Calculated properties

Task: estimate the transition-state theory on RPBE//r2SCAN+rVV10 result for the reaction O-W(NtBu)2(NMe2)* + H → O-W(NtBu)2* + HNMe2 (ligand's removal by a hydrogen atom; following O-H* + W(NtBu)2(NMe2)2 → O-W(NtBu)2(NMe2)* + HNMe2; the grafted W is bonded to one O of the surface) on (101) surface of α-cristobalite SiO2 with 4.9 Q³ silanols per nm² (periodic cell with a 1.63 nm² cross section) (remark: not checked against measurements; the surface has already gained unpaired spins).
Answer: log10(k/s⁻¹) from the adsorbed state at 100 °C 8.3, log10(k/s⁻¹) from the adsorbed state at 200 °C 9.3, log10(k/s⁻¹) from the adsorbed state at 300 °C 10.0 and log10(k/s⁻¹) from the adsorbed state at 400 °C 10.5